## amorphous Ga-Zn-O with Ga:Zn = 2:1, O atom (bonded to 1 Ga and 3 Zn; 3.32 Å from the defect) at an O vacancy (charge 0; the missing O was bonded to 1 Ga and 2 Zn; nearest metals Zn at 1.3 Å, Ga at 1.8 Å, Zn at 2.8 Å, Ga at 3.0 Å and Zn at 3.1 Å)
DFT (r2SCAN) results
remark: not checked against measurements; a learned potential made the glass; includes a lasting rearrangement of the glass; with the core hole its sign may differ
initial-state O 1s core-level binding energy shift relative to the O average in the defect-free film: -0.91 eV
change in the atom's initial-state O 1s binding energy on introducing the defect: -0.18 eV

## gas-phase electron–IrBr(CO)$_3$ collision process yielding the Ir(CO)$_3$⁺ fragment ion, a neutral Br atom and 2 free electrons
CCSD(T)//ωB97X-D3(BJ) results
remark: not checked against measurements
thermochemical reaction threshold ΔE(0 K): 11.14 eV

## Be-doped tetragonal (P42/nmc) Hf$_{0.5}$Zr$_{0.5}$O$_2$ with Be on 6.25% of cation sites and compensating vacancies on 3.12% of O sites, fully relaxed Hf$_{15}$Zr$_{15}$Be$_2$O$_{62}$ supercell, one special quasi-random structure
DFT (LDA) results
remark: not checked against measurements
min(a$_{pc}$, b$_{pc}$, c$_{pc}$): 5.009 Å
b$_{pc}$ (a$_{pc}$ ≤ b$_{pc}$ ≤ c$_{pc}$): 5.014 Å
largest pseudocubic lattice parameter: 5.079 Å

## reduced-density amorphous InGaZnO$_4$ (ρ = 5.24 g cm⁻³), Zn atom (with a share of the trapped electrons; neighbours O at 2.01, 2.18 and 2.45 Å; nearest metal Ga at 2.50 Å; 1.44 Å from the defect) at an O vacancy (charge 0; the missing O was bonded to 2 Ga and 1 Zn; nearest metals Zn at 1.4 Å, Ga at 1.7 Å, Ga at 2.8 Å, Ga at 3.6 Å and In at 3.7 Å)
LAK on r2SCAN geometries results
remark: such values missed their lab check; a learned potential made the glass
nuclear quadrupole coupling constant C_Q of ⁶⁷Zn: -30.6 MHz
asymmetry η$_Q$ of the quadrupole coupling tensor: 0.81

## NiCp2 adsorbed on hydroxylated α-Al2O3(0001), with 15.3 bridging OH per nm², coverage 0.73 per nm², intact
r2SCAN+rVV10 results
Bader charge on the adsorbate (net, positive for electron loss): -0.01 e
adsorption-induced vacuum level shift: 0.10 eV
adsorbate spin magnetic moment from Hirshfeld partitioning (absolute value): 1.99 μ_B

## tellurobismuthite (bismuth telluride), substitutional C impurity at the Te site ($\mathrm{C_{Te}}$), Wyckoff 6c, local environment 3 × Bi and 2 × Te, avg. neighbor distance 3.36 Å
DD-RSH-CAM results
remark: spin-orbit coupling matters here, and is left out; may be too deep; this method missed its lab check
(1−/2−) CTL above the VBM: 0.28 eV
(1−/2−) CTL below the CBM: 0.41 eV

## layer of P adatoms on Si-terminated PtSi (011) (axes b < a < c), slab area 1.58 × 10⁻¹⁴ cm² per cell
RPBE//rev-vdW-DF2 results
remark: not checked against measurements; the surface itself rearranges
average formation energy per adsorbate with respect to PH$_3$ and H$_2$ gases, 12.7 adsorbates/nm²: 0.01 eV
average formation energy per adsorbate with respect to PH$_3$ and H$_2$ gases, 15.2 adsorbates/nm²: 0.14 eV

## gas-phase negative ion formation via e⁻ + SeO$_2$Br$_2$ → SeOBr$_2$⁻ + O
PBE0-D3(BJ)//ωB97X-D3(BJ) results
remark: not checked against measurements
thermochemical reaction threshold ΔE(0 K): -0.77 eV